Calculated properties

Calculations on the dissociation step *HCOOH → *HCO + *OH on the (10-15) facet of Ru with optB88-vdW//rev-vdW-DF2 (remark: not checked against measurements) yield a ΔE_r (each adsorbed species calculated separately) of -0.97 eV.
Calculations on N2_ads → 2 N_ads on Mo(110) (NH precoverage = 7.1 nm⁻²) (in-plane cell area 1.12 nm²) with rev-vdW-DF2 (remark: not checked against measurements; the layer has a lower arrangement that the search missed; the search may have missed a lower arrangement of the layer) yield a ΔE_r (each adsorbed species calculated separately) of -2.19 eV.
With optB88-vdW//rev-vdW-DF2, we obtain for CH3CH* dissociation into CH3C* and H* on the Si-terminated C49-TiSi2(021) surface (a < c < b) (remark: not checked against measurements) a ΔE_r (each adsorbed species calculated separately) of -0.23 eV.
With r2SCAN+rVV10, we obtain for the reaction O-H* + Ru(chd)(CO)3 → O-Ru(CO)3(chd·H)* (Ru(chd)(CO)3 = tricarbonyl(1,3-cyclohexadiene)ruthenium) at a full inhibitor layer of bis(dimethylamino)dimethylsilane (bound by SiMe2(NMe2)2 + H* → SiC4H12N* + C2H7N; 2.1 per nm²), less one molecule per cell, on amorphous SiO2 with 4.1 OH per nm² (1.45 nm² cell) (remark: not checked against measurements; one patch of a glass that a learned potential made; the reference layer relaxed to a lower form; the slab has a lower form) a reaction energy before product desorption, relative to the separated reactants of -0.16 eV.
Calculations on the reaction [C4H10O3Si]H* + HfCp(NMe2)3 → [C4H10O3Si]Hf(C5H5)(NMe2)2* + HNMe2 (HfCp(NMe2)3 = (cyclopentadienyl)tris(dimethylamido)hafnium) at a full inhibitor layer of butyltrihydroxysilane (bound by Si(nBu)(OH)3 + NH2* → SiC4H11O3* + NH3; 3.4 per nm²) on a-Si3N4 with 4.3 NH2/nm² and 4.3 NH/nm² (A = 1.16 nm² per cell) with rev-vdW-DF2//r2SCAN+rVV10 (remark: not checked against measurements; its edge-sharing tetrahedra may be unusually reactive; one patch of a glass that a learned potential made; the separated products may be too high; the slab has a lower form) yield an E(separated products) − E(separated reactants) of -0.41 eV.
With rev-vdW-DF2, we obtain for the reaction MeCpH* → (MeCp)* + H* on Ir(211) (MeCpH: 1-methylcyclopentadiene) (remark: not checked against measurements) a ΔE_r (each adsorbed species calculated separately) of -0.31 eV.
Calculations on the reaction iPrOH → OiPr* + H* (by O-H scission; iPrOH = isopropanol) on a-Al2O3 slab with 7.2 surface OH per nm² (A = 1.11 nm² per cell) with HSE06-D3(BJ)//r2SCAN+rVV10 (remark: not checked against measurements; one patch of a glass that a learned potential made; the product is barely a minimum; the slab has a lower form) yield a reaction energy before product desorption, relative to the separated reactants of -0.62 eV.
With optB88-vdW//r2SCAN+rVV10, we obtain for the reaction MoOCl4 → MoOCl3* + Cl* at a full inhibitor layer of pyridine (bound by pyridine → C5H4N* + ½ H2; 4.7 per nm²) on W(110) (clean surface) (A = 1.48 nm² per cell) (remark: not checked against measurements; the inhibitors move aside, over an unknown barrier) a reaction energy before product desorption, relative to the separated reactants of -1.19 eV.
Calculations on the reaction [C2F3O2]* + HfCl4 → Cl* + [C2F3O2]HfCl3* at a full inhibitor layer of CF3COOH (bound by CF3COOH → C2O2F3* + ½ H2; 6.1 per nm²) on bare Cu(111) (1.48 nm² cell) with r2SCAN+rVV10 (remark: not checked against measurements; a chelated product may be lower) yield a reaction energy before product desorption, relative to the separated reactants of -0.42 eV.
Calculations on the reaction CO* → C* + O* on Rh(211) with RPBE//rev-vdW-DF2 (remark: not checked against measurements) yield a ΔE_r (each adsorbed species calculated separately) of 0.75 eV.